r²SCAN, for the best-conducting or the mean polarisation gives LuNiP [P-6m2] an energy of the lowest plasmon for the best-conducting or the mean polarisation of 17.94 eV.
r²SCAN, for the best-conducting or the mean polarisation gives CsAu4 [Fmmm] an energy of the lowest plasmon for the best-conducting or the mean polarisation of 4.97 eV.
r²SCAN, for the best-conducting or the mean polarisation gives Bi2SnTe2 [R-3m] (remark: above a zero of ε1 at 1.81 eV that is too damped to count) an energy of the lowest plasmon for the best-conducting or the mean polarisation of 15.47 eV.
PBEsol, for the best-conducting or the mean polarisation gives Au4Sn5 [R3m] (wavelength: 633, thickness: 10) an energy of the lowest plasmon for the best-conducting or the mean polarisation of 12.67 eV.
PBE, for the best-conducting or the mean polarisation gives Mg2Zr2S5 [P-3m1] (wavelength: 633, thickness: 10) an energy of the lowest plasmon for the best-conducting or the mean polarisation of 18.28 eV.
PBEsol, for the best-conducting or the mean polarisation predicts that MgPtGe [F-43m] (wavelength: 633, thickness: 10) has an energy of the lowest plasmon for the best-conducting or the mean polarisation of 15.87 eV.
r²SCAN+rVV10, for the best-conducting or the mean polarisation gives Li2CaC6P [P3m1] an energy of the lowest plasmon for the best-conducting or the mean polarisation of 1.84 eV.
r²SCAN, for the best-conducting or the mean polarisation predicts that BaTl2In2 [I4/mmm] has an energy of the lowest plasmon for the best-conducting or the mean polarisation of 10.32 eV.
PBEsol, for the best-conducting or the mean polarisation gives Pd3ZnIn2 [P-3m1] (wavelength: 633, thickness: 10) (remark: above a zero of ε1 at 2.34 eV that is too damped to count) an energy of the lowest plasmon for the best-conducting or the mean polarisation of 11.97 eV.
r²SCAN, for the best-conducting or the mean polarisation predicts that Pt3CuAl8 [P4/mmm] has an energy of the lowest plasmon for the best-conducting or the mean polarisation of 17.51 eV.
PBEsol, for the best-conducting or the mean polarisation predicts that CaAu2 [P6/mmm] (wavelength: 633, thickness: 10) has an energy of the lowest plasmon for the best-conducting or the mean polarisation of 7.98 eV.
r²SCAN, for the best-conducting or the mean polarisation predicts that LiMgHgIn [F-43m] (remark: above a zero of ε1 at 1.16 eV that is too damped to count) has an energy of the lowest plasmon for the best-conducting or the mean polarisation of 9.80 eV.
r²SCAN+rVV10, for the best-conducting or the mean polarisation gives KLu2Te6 [P4mm] an energy of the lowest plasmon for the best-conducting or the mean polarisation of 14.95 eV.
PBEsol, for the best-conducting or the mean polarisation predicts that LiTiPd2 [Fm-3m] (wavelength: 633, thickness: 10) (remark: above a zero of ε1 at 1.49 eV that is too damped to count) has an energy of the lowest plasmon for the best-conducting or the mean polarisation of 9.27 eV.
r²SCAN, for the best-conducting or the mean polarisation predicts that LiBaIn3 [I-4m2] (remark: above a zero of ε1 at 1.28 eV that is too damped to count) has an energy of the lowest plasmon for the best-conducting or the mean polarisation of 10.53 eV.
r²SCAN, for the best-conducting or the mean polarisation predicts that CaHgC4 [P6/mmm] has an energy of the lowest plasmon for the best-conducting or the mean polarisation of 6.80 eV.